According to LDA, ScVIr6 in P4/mmm has a D(E) averaged from about 0.2 eV below to about 0.2 eV above EF of 0.782 states/eV per atom.

According to HSE06, Ba2Pt3CuSn4 in P-4m2 (+4.5% uniaxial strain along [001]) has a D(E) averaged from about 0.2 eV below to about 0.2 eV above EF of 0.437 states/eV per atom and a stress along the uniaxial loading direction (positive for tension) of 3.227 GPa.

According to AM05, TaAuGa2 in P4/mmm has a D(E) averaged from about 0.2 eV below to about 0.2 eV above EF of 0.365 states/eV per atom and a mean magnitude of the group velocity on the Fermi surface of 4.982 10⁵ m/s.

At the r2SCAN+SOC level, SrAu2Ga2 in P4/nmm (at 2 GPa) shows a D(E) averaged from about 0.2 eV below to about 0.2 eV above EF of 0.402 states/eV per atom.

According to SG4, Ni2CrSe4 in P-42m has a D(E) averaged from about 0.2 eV below to about 0.2 eV above EF of 1.083 states/eV per atom.

According to LDA, Ba2IrO4 in I4/mmm (+1% biaxial strain in the (001) plane) has a D(E) averaged from about 0.2 eV below to about 0.2 eV above EF of 0.519 states/eV per atom, an E(ε) − E(0) of 2.801 meV per atom and a mean in-plane stress (negative in compression) of 3.126 GPa.

At the PBEsol level, PdNiGe2 in P21/m shows a D(E) averaged from about 0.2 eV below to about 0.2 eV above EF of 0.332 states/eV per atom.

According to r²SCAN, Co2Au2CuSb in P-6m2 has a D(E) averaged from about 0.2 eV below to about 0.2 eV above EF of 0.503 states/eV per atom, a DOS spin polarization near EF of -49.99 % and a maximum local spin moment of 1.863 μB.

According to HSE06, Mo2Ru7Co in P3m1 has a D(E) averaged from about 0.2 eV below to about 0.2 eV above EF of 0.676 states/eV per atom, a DOS spin polarization near EF of -0.38 % and a maximum local spin moment of 2.141 μB.

According to BLYP, Rh2Pt7 in P-31m has a D(E) averaged from about 0.2 eV below to about 0.2 eV above EF of 1.848 states/eV per atom.

According to HSE06, Ta3Ti4 in I4/mmm (remark: doubtful: it relaxed to a cell whose proportions differ from the given one's by over 8%) has a D(E) averaged from about 0.2 eV below to about 0.2 eV above EF of 1.347 states/eV per atom.

At the PBEsol level, Fe2Co2In in R-3m shows a D(E) averaged from about 0.2 eV below to about 0.2 eV above EF of 0.618 states/eV per atom, a DOS spin polarization near EF of -34.30 %, a maximum local spin moment of 2.564 μB, a MCA energy (positive for easy-axis anisotropy) of 0.143 meV per atom, a magnetocrystalline anisotropy constant K (K > 0 for an easy axis) of 1.834 MJ/m³ and a M_orb for the most magnetic atomic species of 0.060 μB.

According to r²SCAN, GdNi2Ge2 in I4/mmm has a D(E) averaged from about 0.2 eV below to about 0.2 eV above EF of 0.643 states/eV per atom, a DOS spin polarization near EF of -19.33 % and a maximum local spin moment of 6.835 μB.

According to r2SCAN+SOC, Hf3B2 in P4/mbm (on the lattice of Ta3B2) has a D(E) averaged from about 0.2 eV below to about 0.2 eV above EF of 0.763 states/eV per atom.

According to r2SCAN+SOC, MoFeIr2 in P4/mmm (+2.4% uniaxial strain along [001]) has a D(E) averaged from about 0.2 eV below to about 0.2 eV above EF of 0.661 states/eV per atom, a mean magnitude of the group velocity on the Fermi surface of 4.116 10⁵ m/s, an E(ε) − E(0) of 10.10 meV per atom and a stress along the uniaxial loading direction (positive for tension) of 9.788 GPa.

At the LDA level, HfMnGaC in P-6m2 (spins ferromagnetic) shows a D(E) averaged from about 0.2 eV below to about 0.2 eV above EF of 0.631 states/eV per atom, a DOS spin polarization near EF of -26.72 % and a maximum local spin moment of 0.963 μB.